r2SCAN predicts that fcc Cu Σ5 (001) twist grain boundary containing Pd (solute on the Cu site 1.1 Å away from the interface plane, boundary area of 0.64 nm² per solute atom) (remark: this method missed its lab check) has an E_seg relative to a substitutional site in bulk Cu (negative if bound) of -0.09 eV. r2SCAN predicts that Mo at the Cu/TiN coincidence phase boundary with (111) planes facing each other and N-terminated TiN (solute at the most compressed of the Cu sites, 0.66 nm² of interface per solute, matching 4:3 surface unit cells, rotated 30°, TiN at -2.4% and -2.4% strain) (remark: not checked against measurements; an idealized interface, with no sites tried inside the TiN; the two sides sheared, so it depends on the coverage) has an E_seg relative to a substitutional site in bulk Cu (negative if bound) of 0.45 eV. r2SCAN predicts that Ge at the coincidence interface of Cu(111) with Ta-terminated WC-type TaN(0001) (substituting on the most compressed Cu site, one solute atom per 0.66 nm², matched at 4:3 surface cells, rotated by 30°, TaN strained by -0.6% and -0.6%) (remark: not checked against measurements; an idealized interface, with no sites tried inside the TaN) has an E_seg relative to a substitutional site in bulk Cu (negative if bound) of -0.05 eV. r2SCAN predicts that Hf at the coincidence-lattice interface between Cu(111) and Si-terminated 3C-SiC(111) (solute at the most open of the Cu sites, 0.72 nm² of interface per solute, matching 13:9 surface unit cells, rotated 13.9°, SiC at -1.4% and -1.4% strain) (remark: not checked against measurements; an idealized interface, with no sites tried inside the SiC) has an E_seg relative to a substitutional site in bulk Cu (negative if bound) of -0.40 eV. r²SCAN+rVV10 predicts that Ti at the coincidence interface of Cu(111) with two sheets of graphene (most compressed Cu site substituted, 1 solute/0.66 nm², supercell of 12:13 surface cells, relative rotation 16.1°, strain in graphene -1.5% and -1.5%) (remark: not checked against measurements; an idealized interface, with no sites tried inside the graphene) has an E_seg relative to a substitutional site in bulk Cu (negative if bound) of 0.00 eV. RPBE predicts that Ga at the coincidence-site-lattice interface Cu(111)/bcc Ta(110) (solute coverage 1 atom per 0.78 nm², 14:10 coincidence cell, 10.2° rotation, Ta strained 3.1% and -2.7%) (remark: not checked against measurements; an idealized interface, with no sites tried inside the Ta) has a solute segregation energy to the lowest-energy site from a substitutional site in bulk Cu (negative if bound) of -0.17 eV. r2SCAN predicts that Se at the Cu(111)/Ru(0001) coincidence interface (solute on the most compressed Cu site, 1 solute per 0.72 nm², 13:12 surface-cell match, 16.1° rotation, Ru strained -2.7% and -2.7%) (remark: not checked against measurements; an idealized interface, with no sites tried inside the Ru) has an E_seg relative to a substitutional site in bulk Cu (negative if bound) of 0.04 eV. r2SCAN gives Zr at the coincidence interface of Cu(111) with Al-terminated wurtzite AlN(0001) (substituting on the most compressed Cu site, one solute atom per 0.72 nm², matched at 13:9 surface cells, rotated by 13.9°, AlN strained by -2.2% and -2.2%) (remark: not checked against measurements; an idealized interface, with no sites tried inside the AlN) an E_seg relative to a substitutional site in bulk Cu (negative if bound) of 0.06 eV. r2SCAN gives interfacial Y in the Cu(111)/Si3N4(0001) coincidence interface (beta polymorph of Si3N4) (1 solute per 0.50 nm², 9:1 surface unit cell match, twist angle 0°, Si3N4 strain -0.3% and -0.3%) (remark: not checked against measurements; an idealized interface, with no sites tried inside the Si3N4) a solute segregation energy to the lowest-energy site from a substitutional site in bulk Cu (negative if bound) of -2.43 eV. PBEsol predicts that Au at the coincidence interface of Cu(111) with Ta-terminated trigonal Ta2N(0001) (one solute atom per 0.72 nm², matched at 13:9 surface cells, rotated by 13.9°, Ta2N strained by -1.2% and -1.2%) (remark: not checked against measurements; an idealized interface, with no sites tried inside the Ta2N) has a solute segregation energy to the lowest-energy site from a substitutional site in bulk Cu (negative if bound) of -0.17 eV. r2SCAN gives Ta at the coincidence interface of Cu(111) with O-terminated α-quartz SiO2(0001) (one solute atom per 0.66 nm², matched at 4:1 surface cells, rotated by 0°, SiO2 strained by 2.8% and 2.8%) (remark: not checked against measurements; an idealized interface, with no sites tried inside the SiO2; may depend strongly on the coverage) a solute segregation energy to the lowest-energy site from a substitutional site in bulk Cu (negative if bound) of -2.93 eV.